Calculated properties

free-standing wz-AlN(0001) (bulk space group P6_3mc, thickness of 7 cation layers), 2×2 cell of 33 Å², terminated by 3 OH⁻ (positive face) and 3 H⁺ (negative face), with 1 Al replaced by Sc in the surface cation layer at the positive face by r2SCAN+rVV10 (remark: not checked against measurements; includes a lasting rearrangement of the host) → solution energy (taking up rock-salt ScN and giving off wurtzite AlN) -0.530 eV per Sc
unsupported (001) nanosheet comprising 6 cationic layers of m-Hf0.5Zr0.5O2 (P21/c), Hf and Zr planes in alternation, 2×1 cell, bare slab, 2 Sc substituted for Hf and 1 O vacancy per 53 Å² cell, dopants at mid-thickness by r2SCAN+rVV10 (remark: not checked against measurements) → E_sol, Sc from bixbyite Sc2O3, monoclinic HfO2 given off 0.631 eV per Sc